crystal	symmetry	method	result
Ni3GeTe2	P63/mmc	r2SCAN+rVV10	ΔHf -0.3 eV per atom
Y3Ni3Ge	C2/m	r2SCAN meta-GGA	Ge 4p electron count per atom (filled states) 3.2; occupied Ge 4p band center relative to the Fermi level -3.05 eV